With DFT-r2SCAN, we obtain for the (101̄0) facet of NZr₂ [P3̄1m] a surface energy per unit area of 2.0 J/m2.
With DFT-r2SCAN, we obtain for BiIrTe [P213] a modulus of rigidity (G) of 75 GPa and a Young's modulus E of 185 GPa.
With r²SCANh, of the electrons alone, at long wavelengths, we obtain for K3B6O10Cl [R3m] a linear birefringence of 0.045 and an optical index n of 1.541. In experiments on it, the size of the birefringence is 0.0464 (single crystal, at 1064 nm, minimum deviation).
Calculations on zinc-blende PTl with DFT-r2SCAN yield a calculated VBM–CBM gap of 0.0 eV.
With r²SCAN+rVV10, we obtain for Cu₂LaSb₂ [Cmcm] a calculated VBM–CBM gap of 0.0 eV.
With a thermal average over PBEsol's bands (fitted to HSE06's, with spin-orbit coupling), we obtain for chalcopyrite AlCuS₂ a conductivity effective mass of holes from the HSE06 band structure of 1.255 m_e.
With DFT-r2SCAN, we obtain for the (21̄1̄2) facet of CHf₆N₂ [P3̄1m] a work function of 3.2 eV.
With DFT-PBEsol, we obtain for LaRhSn [P-62m] a logarithmic average frequency of the Eliashberg function α²F(ω) with spin-orbit effects of 11.3 meV, a clean-limit London penetration depth with spin-orbit coupling of 99 nm, a clean-limit coherence length with SOC of 57 nm, a relative width of the superconducting gap distribution on the Fermi surface (SOC included) of 39 % and a λ_ep⟨(ħω)²⟩ including spin–orbit effects of 116 meV².
With DFT-HSE06, we obtain for alpha-Hf2O(PO4)2 [C2/m] a calculated VBM–CBM gap of 6.8 eV.
Calculations on Ga₂O₆U [P3̄1m] with r²SCAN+U yield a modulus of rigidity (G) of 91 GPa and a Young's modulus E of 238 GPa.
Calculations on Ba₂CuGa [R3m] with DFT (LDA) yield a ρ of 4.93 g/cm3, a signed distance to the hull of all other phases (positive above) of 11 meV per atom and a N(E_F) of 0.79 per eV per atom.
With r²SCAN+rVV10, we obtain for BiP₂Se₆Tl [P2₁/c] a ΔE_f of -0.3 eV per atom.
With r²SCAN+rVV10, we obtain for BaCuTe₃Y [Cmcm] a ΔE_f of -1.5 eV per atom.
Calculations on the (211) facet of Cu₃SiTe₄ [I4̄2m] with DFT-r2SCAN yield a surface energy per unit area of 0.4 J/m2.
Calculations on HgSe₅Zn₄ [R3m] with r²SCAN+rVV10 yield an atomic volume of 24 A^3/atom.
Calculations on wurtzite-derived N₂SiZn with evGW0 from r²SCAN yield a minimum vertical QP gap in eigenvalue-only self-consistent GW with fixed W (evGW0) of 5.80 eV.